Computed values

11.6 HF nm⁻² on initially bare hexagonal La2O3(0001), reaction HF(g) → HF(surface, split or whole), 1.20 nm² cell / rev-vdW-DF2//r²SCAN+rVV10 (remark: not checked against measurements; a rebuilt layer, which a real surface needn't reach) / mean ΔE_rxn from zero up to this coverage: -2.04 eV / mean energy change of the reaction on going from 7.5 nm⁻² to this coverage: -1.41 eV
F adsorbed on clean GaAs(110), coverage 1.5 nm⁻², reaction F(g) → F(surface), 1.35 nm² cell / RPBE//r²SCAN+rVV10 (remark: r2SCAN+rVV10 missed its lab check on metals; a rebuilt layer, which a real surface needn't reach) / mean ΔE_rxn from zero up to this coverage: -3.83 eV
surface formed by adsorbing HBr on bare MgO(100) at an areal density of 11.4 nm⁻², reaction HBr(g) → HBr(surface, split or whole), 1.41 nm² cell / HSE06//r²SCAN+rVV10 (remark: not checked against measurements; a rebuilt layer, which a real surface needn't reach) / mean energy change of the reaction on going from 8.5 nm⁻² to this coverage: -0.32 eV
germanium (100)-(2×1) with a single chlorine on each dimer atom, after 1.6 Cl per nm² are replaced by fluorine, reaction Cl(surface) + 1/2 F2(g) → F(surface) + 1/2 Cl2(g), 1.28 nm² cell / r²SCAN+rVV10 (remark: this method missed its lab check on metals) / mean ΔE_rxn from zero up to this coverage: -1.51 eV
(0001)-oriented α-quartz SiO2 with 2 Cl in place of each of 7.0 O atoms per nm² of its originally bare, siloxane-bridged surface, reaction O(surface) + 2 HCl(g) → 2 Cl(surface) + H2O(g), 1.44 nm² cell / rev-vdW-DF2//r²SCAN+rVV10 (remark: not checked against measurements; a rebuilt layer, which a real surface needn't reach) / mean ΔE_rxn from zero up to this coverage: -0.10 eV / mean energy change of the reaction on going from 4.9 nm⁻² to this coverage: 0.43 eV
initially unpassivated, dimerized diamond (100) in the symmetric (2×1) structure, after adsorbing 2.0 chlorine atoms per nm², reaction HCl(g) → Cl(surface) + 1/2 H2(g), 1.01 nm² cell / r²SCAN+rVV10 (remark: this method missed its lab check on metals; r2SCAN+rVV10's magnetism here may be an artefact) / mean ΔE_rxn from zero up to this coverage: -1.31 eV
Nb(110) + 9.8 N/nm² (adsorbed on the bare surface), reaction 1/2 N2(g) → N(surface), 0.92 nm² cell / RPBE//r²SCAN+rVV10 (remark: r2SCAN+rVV10 missed its lab check; a rebuilt layer, which a real surface needn't reach) / mean ΔE_rxn from zero up to this coverage: -2.11 eV / mean energy change of the reaction on going from 6.5 nm⁻² to this coverage: -2.03 eV
surface formed by adsorbing 10.6 O per nm² on clean NiSi(010) (Miller indices in the Pnma cell whose shortest axis is b), reaction 1/2 O2(g) → O(surface), 1.13 nm² cell / rev-vdW-DF2//r²SCAN+rVV10 (remark: not checked against measurements; a rebuilt layer, which a real surface needn't reach; the starting surface has a lower form) / mean ΔE_rxn from zero up to this coverage: -3.89 eV / mean energy change of the reaction on going from 7.1 nm⁻² to this coverage: -4.14 eV
rearranged, initially bare m-ZrO2(001) slab with O replaced at an areal density of 2.8 nm⁻² by 2 Cl per O, reaction O(surface) + Cl2(g) → 2 Cl(surface) + 1/2 O2(g), 1.07 nm² cell / RPBE//r²SCAN+rVV10 (remark: not checked against measurements; a rebuilt layer, which a real surface needn't reach) / mean ΔE_rxn from zero up to this coverage: -0.50 eV
Mo(211) + 6.2 N/nm² (adsorbed on the bare surface), reaction N(g) → N(surface), 0.97 nm² cell / RPBE//r²SCAN+rVV10 (remark: r2SCAN+rVV10 missed its lab check; r2SCAN+rVV10's magnetism here may be an artefact) / mean ΔE_rxn from zero up to this coverage: -6.19 eV
initially bare ZrN(100), after adsorbing 2.4 H per nm², reaction 1/2 H2(g) → H(surface), 0.84 nm² cell / RPBE//r²SCAN+rVV10 (remark: not checked against measurements) / mean ΔE_rxn from zero up to this coverage: 0.03 eV / mean energy change of the reaction on going from 1.2 nm⁻² to this coverage: 0.08 eV
initially bare CoSi2(111), ending in a Si-Co-Si trilayer, after adsorbing 8.2 O per nm², reaction O(g) → O(surface), 1.10 nm² cell / RPBE//r²SCAN+rVV10 (remark: not checked against measurements; a rebuilt layer, which a real surface needn't reach) / mean ΔE_rxn from zero up to this coverage: -6.12 eV